intermetallic TiFe2Ir [P4/mmm, no. 123], Ir-193 Moessbauer spectrometry by DFT-r2SCAN -> Ir isomer shift δ (vs. Ir metal) 1.43 mm/s
potassium aluminum sulfide K3AlS3 [C2/m, no. 12] by r²SCAN+rVV10 shifted to the HSE06 gap -> RI at 589 nm (30° from the c axis) 1.87, refractive index n_b at 589 nm 1.90, refractive index n at 43° from [100] (λ = 589 nm) 1.90
lanthanum nickel gold silicide LaNiAuSi2 [I-4m2, no. 119] by DFT-r2SCAN -> absorption cross section per particle volume (C_abs/V) for a small sphere immersed in water, 400 to 700 nm 16 μm²/μm³, absorption cross section per particle volume (C_abs/V) for a small sphere immersed in water, 700 to 1350 nm 8.3 μm²/μm³
strontium silver oxide SrAg3O4 [Pm-3n, no. 223] by DFT-r2SCAN -> average Bader charge of Ag 0.84 e, average Bader charge of Sr 1.61 e, average Bader charge of O -1.03 e